Calculated properties

* monoclinic P21/c HfO2 with 3.12% cation-site Ba doping and 1.56% of O sites vacant for charge compensation, film constrained in plane to the (001) net of the polar phase, biaxially strained by +1%, own lowest-energy orientation, alloy modeled by one Hf31BaO63 SQS: r²SCAN (remark: not checked against measurements) relative energy (polar Pca2_1 film = 0) -40.1 meV per formula unit
* orthorhombic antipolar Hf0.5Zr0.5O2 (space group No. 61, Pbca) containing titanium on 6.25% of its cation sites, film constrained in plane to the (111) net of the polar phase, biaxially strained by 0%, own lowest-energy orientation, alloy modeled by one Hf15Zr15Ti2O64 SQS: LDA (remark: not checked against measurements) relative energy (polar Pca2_1 film = 0) -13.4 meV per formula unit
* polar orthorhombic ZrO2 (space group 29) with a cation-site Ti fraction of 6.25%, film constrained in plane to the (001) net of the polar phase, biaxially strained by 0%, own lowest-energy orientation, alloy modeled by one Zr30Ti2O64 SQS: r²SCAN (remark: not checked against measurements) relative energy (polar Pca2_1 film = 0) 0.0 meV per formula unit
* monoclinic HfO2 (P21/c), coherent with the (001) plane of the polar phase at +3% biaxial strain, in its own most stable orientation: r²SCAN+rVV10 (remark: not checked against measurements) relative energy (polar Pca2_1 film = 0) -113.6 meV per formula unit
* ZrO2 in the tetragonal P42/nmc phase with 6.25% cerium substitution on the cation sublattice, film constrained in plane to the (111) net of the polar phase, biaxially strained by 0%, own lowest-energy orientation, alloy modeled by one Zr30Ce2O64 SQS: LDA (remark: the same calculation in r2SCAN+rVV10 missed its lab check) relative energy (polar Pca2_1 film = 0) -0.7 meV per formula unit
* antipolar o-ZrO2 (Pbca) with 3.12% Sr cation substitution compensated by 1.56% vacancies on the O sublattice, film constrained in plane to the (001) net of the polar phase, biaxially strained by +1%, own lowest-energy orientation, alloy modeled by one Zr31SrO63 SQS: r²SCAN (remark: not checked against measurements) relative energy (polar Pca2_1 film = 0) -13.4 meV per formula unit
* antipolar o-ZrO2 (Pbca) with 3.12% Ca cation substitution compensated by 1.56% vacancies on the O sublattice, film constrained in plane to the (111) net of the polar phase, biaxially strained by -2%, own lowest-energy orientation, alloy modeled by one Zr31CaO63 SQS: r²SCAN (remark: not checked against measurements) relative energy (polar Pca2_1 film = 0) -15.8 meV per formula unit
* polar Pca2₁ phase of HfO2 with 3.12 cat.% Sr and compensating vacancies on 1.56% of O sites, film constrained in plane to the (001) net of the polar phase, biaxially strained by +3%, own lowest-energy orientation, alloy modeled by one Hf31SrO63 SQS: PBEsol (remark: not checked against measurements) relative energy (polar Pca2_1 film = 0) -25.2 meV per formula unit
* orthorhombic antipolar ZrO2 (space group No. 61, Pbca) containing germanium on 6.25% of its cation sites, film constrained in plane to the (111) net of the polar phase, biaxially strained by -1%, own lowest-energy orientation, alloy modeled by one Zr30Ge2O64 SQS: HSE06 on r²SCAN+rVV10 geometries (remark: not checked against measurements) relative energy (polar Pca2_1 film = 0) 19.7 meV per formula unit
* polar Pca2₁ phase of ZrO2 with 6.25 cat.% Y and compensating vacancies on 1.56% of O sites, film constrained in plane to the (001) net of the polar phase, biaxially strained by -2%, own lowest-energy orientation, alloy modeled by one Zr30Y2O63 SQS: r²SCAN+rVV10 (remark: not checked against measurements) relative energy (polar Pca2_1 film = 0) -24.4 meV per formula unit
* orthorhombic Pca2₁ ZrO2, coherent with the (001) plane of the polar phase at -3% biaxial strain, in its own most stable orientation: HSE06 on r²SCAN+rVV10 geometries (remark: not checked against measurements) relative energy (polar Pca2_1 film = 0) -59.0 meV per formula unit
* t-ZrO2:Mg (P42/nmc) with 3.12% Mg on the cation sublattice and 1.56% charge-compensating V_O on the O sublattice, film constrained in plane to the (111) net of the polar phase, biaxially strained by +1%, own lowest-energy orientation, alloy modeled by one Zr31MgO63 SQS: r²SCAN+rVV10 (remark: this method missed its lab check) relative energy (polar Pca2_1 film = 0) 14.1 meV per formula unit